DFT results

HSE06 hybrid DFT predicts that NaLi2PS4 [P-42m] has a calculated band gap of 4.31 eV.

HSE06 hybrid DFT predicts that Ba2LuBiO6 [R-3] has a calculated band gap of 3.38 eV.